{"compound": "CuAg2InTiSe4", "space_group": "No. 111", "method": "MACE-MPA-0 (machine-learned potential)", "formation energy from the elements [eV per atom]": -0.46}
{"compound": "Co2Ni3(110) slab", "space_group": "No. 139", "system": "5.2 Å film", "method": "HSEsol", "remark": "doubtful: the run may have ended in a false, metastable or unconverged electronic or spin state", "workfunction [eV]": 4.50}
{"compound": "Sr3IrN3(0001) slab", "space_group": "No. 176", "system": "13.1 Å film", "method": "r2SCAN", "specific surface energy [J/m2]": 0.72}
{"compound": "Sn2BiSbTe5(010) slab", "space_group": "No. 8", "system": "9.3 Å film", "method": "PBEsol", "workfunction [eV]": 4.57}
{"compound": "SrAgO2", "space_group": "No. 123", "system": "point defect Au_Ag, 1 in 8", "method": "PBEsol", "substitution energy E_sub [eV]": -0.01}
{"compound": "TiRuP", "space_group": "P-62m", "method": "PBEsol", "V/N [Å³ per atom]": 13.4}
{"compound": "Fe8Ga", "space_group": "No. 71", "method": "r2SCAN", "net spin moment [Bohr magnetons per atom]": 2.33}
{"compound": "Ir3RhSi4", "space_group": "No. 6", "system": "neutral point defect Ir_i, 32-atom cell", "method": "HSEsol", "remark": "doubtful: a label or description may not fit the structure that was computed", "DOS within ~0.4 eV of EF [states/eV per atom]": 0.233}
{"compound": "Ti3PdNi2(110) slab", "space_group": "No. 123", "system": "7.9 Å film", "method": "vdW-DF2", "remark": "doubtful: it includes the strain energy of another functional's geometry", "specific surface energy [J/m2]": 1.42}
{"compound": "Sr2PdIn2Sn4", "space_group": "I4/mmm", "system": "La substituting for Sr, 1 in 8", "method": "PBEsol", "DOS within ~0.4 eV of EF [states/eV per atom]": 0.480}
{"compound": "Sc5ZrAu4(110) slab", "space_group": "No. 123", "system": "4.7 Å film", "method": "r2SCAN", "workfunction [eV]": 3.55}
{"compound": "CaPbO3", "space_group": "Pnma", "system": "(100) surface, 8.9 Å film", "method": "PBEsol", "ionisation energy [eV]": 6.17}
{"compound": "Zr3S", "space_group": "Cmcm", "system": "(010) surface, 15.0 Å film", "method": "r2SCAN+SOC", "remark": "doubtful: it includes the strain energy of another functional's geometry", "specific surface energy [J/m2]": 1.88}
{"compound": "TaW3S7Se", "space_group": "No. 8", "system": "neutral point defect W_i, 24-atom cell", "method": "GFN1-xTB (tight binding)", "remark": "doubtful: the average over energy may be far from the value at the Fermi level itself, and can even change the other way", "DOS within ~0.4 eV of EF [states/eV per atom]": 0.256}
{"compound": "Ba2CaSnSe4", "space_group": "No. 10", "system": "point defect Ag_Sn, 1 in 4", "method": "PBEsol", "remark": "doubtful", "net magnetic moment of the simulation cell (spin only) [μ_B]": 0.000, "maximum local spin moment [μ_B]": 0.000}
{"compound": "MgLaRu", "space_group": "No. 157", "system": "point defect Au_Ru (next to 3 La and 6 Mg), 1 in 9", "method": "r2SCAN", "unit-cell edge length a [Å]": 7.386, "c [Å]": 4.252, "average distance from the impurity site to the 9 nearest atoms [Å]": 2.925, "relative variation of the volume per atom [%]": 1.462}
{"compound": "Sn3Si4C3", "space_group": "P1", "system": "neutral O interstitial, 30-atom cell", "method": "HSE12s", "DOS within ~0.4 eV of EF [states/eV per atom]": 0.129}
{"compound": "IrPTe(010) slab", "space_group": "No. 31", "system": "9.8 Å film", "method": "r2SCAN", "average nearest-neighbor distance ⟨dNN⟩ [Å]": 2.420, "film thickness (nucleus to nucleus) [Å]": 9.462, "minimum interatomic distance [Å]": 2.303}
{"compound": "HfAgAu7", "space_group": "No. 42", "method": "r2SCAN", "remark": "doubtful: the cell and its end members may not have kept one structure", "ΔE_mix vs. I4/mmm HfAu8 and I4/mmm HfAg8 [meV atom⁻¹]": -21.22}
{"compound": "LaBS3(100) slab", "space_group": "No. 11", "system": "20.1 Å film", "method": "TASK", "E_vac − E_CBM [eV]": 3.27}
{"compound": "RuRh2Co2Al5", "space_group": "Cm", "system": "(010) surface, 6.2 Å film", "method": "HSE06", "remark": "doubtful: it includes the strain energy of another functional's geometry", "specific surface energy [J/m2]": 2.47}
{"compound": "nickel diphosphate(110) slab", "space_group": "No. 12", "system": "14.9 Å film", "method": "r2SCAN+rVV10", "remark": "not the ground state", "maximum local spin moment [μ_B]": 1.737}
{"compound": "WRu12(001) slab", "space_group": "No. 204", "system": "3.6 Å film", "method": "r2SCAN", "specific surface energy [J/m2]": 2.77}
{"compound": "hafnium mononitride", "space_group": "No. 194", "method": "MS-B86bl", "DOS within ~0.2 eV of EF [states/eV per atom]": 0.256}
{"compound": "BaCuSn(010) slab", "space_group": "No. 12", "system": "4.4 Å film", "method": "r2SCAN", "workfunction [eV]": 2.40}
{"compound": "ScTi2N2", "space_group": "Immm", "system": "(010) surface, 8.2 Å film", "method": "PBEsol", "workfunction [eV]": 3.12}
{"compound": "Zn5In2Se8", "space_group": "No. 119", "method": "PBEsol", "V/N [Å³ per atom]": 24.3}
{"compound": "Ti5Ge3", "space_group": "No. 193", "system": "point defect Co_Ge, 1 in 12", "method": "r2SCAN", "unit-cell edge length a [Å]": 7.522, "c [Å]": 5.197, "average distance from the impurity site to the 11 nearest atoms [Å]": 2.695, "relative variation of the volume per atom [%]": -0.760}
{"compound": "Sr2ZrO4(010) slab", "space_group": "No. 55", "system": "10.2 Å film", "method": "r2SCAN+rVV10", "ionisation energy [eV]": 4.59}
{"compound": "K2CdGeO4", "space_group": "I-4", "system": "(100) surface, 11.8 Å film", "method": "HSE06", "calculated energy band gap [eV]": 3.63}
{"compound": "Na4NiTeO6", "space_group": "No. 2", "system": "neutral point defect V_O (site 3 of 6), 48-atom cell, from the pure elements", "method": "HSE06", "defect formation energy [eV]": 3.20}
{"compound": "B2 ScZn", "system": "point defect Ga_Zn, 1 in 16", "method": "HISS", "DOS within ~0.4 eV of EF [states/eV per atom]": 0.492}